Simulation summary

[DFT (r2SCAN)] tetragonal LaIrSi₃ in I4mm, tetragonal, neutral silicon vacancy, under Si-rich growth conditions, 2a site at x = 0, y = 0, z = 0.59: energy of formation = 1.8 eV
[DFT (r2SCAN)] monoclinic NbNi₄P₁₆ in C2/c, monoclinic, neutral nickel vacancy, Wyckoff site 8f, x = 0.25, y = 0.06, z = 0.13, Ni-rich chemical potential: energy of formation = 3.0 eV
[DFT (r2SCAN)] Pr3UO6Cl3 in P63/m, neutral O vacancy, O-rich: energy of formation = 3.8 eV
[DFT (r2SCAN)] P-Ti₃AlC, neutral carbon vacancy, μ_C at the C-rich limit: energy of formation = 2.4 eV
[DFT (r2SCAN)] monoclinic Ag₂HgGeS₄ in Pc, monoclinic, neutral mercury vacancy, μ_Hg at the Hg-rich limit: energy of formation = 1.9 eV
[DFT (r2SCAN)] tetragonal ordered Ga₀.₅Al₀.₅P in P4̄m2, tetragonal, neutral gallium vacancy, μ_Ga at the Ga-rich limit: energy of formation = 4.9 eV
[DFT (r2SCAN)] trigonal ordered Mg₀.₅Hg₀.₅S in P3m1, trigonal, neutral sulfur vacancy, under S-rich growth conditions, 1a site at x = 0, y = 0, z = 0.63: energy of formation = 1.5 eV
[r2SCAN+rVV10] cubic ordered AlSb₀.₇₅As₀.₂₅ in P4̄3m, cubic, neutral arsenic vacancy, μ_As at the As-rich limit: energy of formation = 4.7 eV
[r2SCAN+rVV10] rhombohedral Th₈Co₃IrSe₄ in R3̄m, rhombohedral, neutral selenium vacancy, Wyckoff 9e, x = 0.5, y = 0, z = 0, selenium-rich growth conditions: energy of formation = 4.5 eV
[DFT (r2SCAN)] ZrSi2 in Cmcm, neutral Zr vacancy, Zr-rich: energy of formation = 3.8 eV
[DFT (r2SCAN)] orthorhombic NbPdSi in Pnma, orthorhombic, neutral silicon vacancy, μ_Si at the Si-rich limit: energy of formation = 2.9 eV
[DFT (r2SCAN)] tetragonal SrPt₂ZnAl in I4̄m2, tetragonal, neutral strontium vacancy, μ_Sr at the Sr-rich limit: energy of formation = 3.7 eV
[DFT (r2SCAN)] hexagonal MnFe₆Ge₆ in P6/mmm, hexagonal, neutral germanium vacancy, Ge-rich chemical potential, lattice site 2c, frac. coords. [1/3, 2/3, 0] (remark: ends as Mn on Ge's site beside a vacancy of Mn): energy of formation = 0.9 eV
[r2SCAN+rVV10] orthorhombic Cs₅U₂S₄ICl₈ in Immm, orthorhombic, neutral chlorine vacancy, 8l site at (0, 0.24, 0.14), under Cl-rich conditions: energy of formation = 3.3 eV
[DFT (r2SCAN)] monoclinic Sr₃PdGa₁₀O₂₀ in C2/m, monoclinic, neutral oxygen vacancy, under O-rich conditions, 4i site with fractional coordinates 0.43, 0, 0.6: energy of formation = 2.8 eV
[DFT (r2SCAN)] BaSr3O4 in Cmmm, neutral Sr vacancy, site 4f at 0.25 0.25 0.5, Sr-rich: energy of formation = 7.4 eV